Calculated properties

| Crystal | Symmetry | Case | Theory | Remark | ω$_{max}$(Γ) [cm⁻¹] |
|---|---|---|---|---|---|
| PtNiCoAl3 | P4mm | - | HSE06 | without LO-TO splitting | 383 |
| stannite Cu2MnSnS4 | I-42m | +0.5% biaxial strain in the (110) plane | r2SCAN | without LO-TO splitting | 340 |